{"compound": "Al5InAsSb5", "space_group": "P3m1, trigonal", "system": "biaxial ε∥ = +1.5%, (11-20) plane", "method": "DFT-HSE06", "strain normal to the (11-20) plane [%]": -0.849}